{"compound": "Ba:Hf0.5Zr0.5O2 in the antipolar Pbca phase, 9.38 cation% Ba, with compensating V_O on 4.69% of O sites", "system": "stress-free, one quasi-random Zr15Hf14Ba3O61 cell", "method": "r2SCAN+rVV10", "effective coordination number of O": 3.1, "mean bond length of O [Å]": 2.134}
{"compound": "intermediate of the gas-phase ligand exchange Ru(EtCp)2 + AlCl3 → Ru(EtCp)Cl + Al(EtCp)Cl2", "system": "singlet, with both the old and the new bonds", "method": "ωB97M-V//ωB97X-D3(BJ)", "remark": "not checked against measurements", "enthalpy at 298 K relative to the separated reactants [kJ/mol]": 40.0}